First-principles data

Q: What does optB88-vdW//rev-vdW-DF2 give for the reaction Mo((CH3)3CN)2(N(CH3)2)2* → Mo((CH3)3CN)(N(CH3)2)2* + (CH3)3CN* on Mo(110) precovered with 3.4 C2H5 per nm² (1.75 nm² cell) (remark: the same calculation in rev-vdW-DF2 missed its lab check on clean surfaces' barriers; the layer rearranges into a higher form than its reference, and a lower one may exist)?
A: The activation barrier relative to the adsorbed reactant is 0.67 eV.

Task: estimate the r²SCAN+rVV10//rev-vdW-DF2 result for the reaction Rh(cod)(Cp)* → Rh(cyclo[CH2CH2CHCHCH2CHCHCH])(Cp)* + H* on Rh(111) precovered with 7.6 O per nm² (1.57 nm² cell, cod: 1,5-cyclooctadiene) (remark: the same calculation in rev-vdW-DF2 missed its lab check on clean surfaces' barriers; the layer rearranges into a higher form than its reference, and a lower one may exist; the search may have missed a lower arrangement of the layer; the slab's lower magnetic state isn't used).
Answer: activation barrier relative to the adsorbed reactant 0.77 eV and change in transition-state energy from the clean surface, with both energies relative to the gas 0.30 eV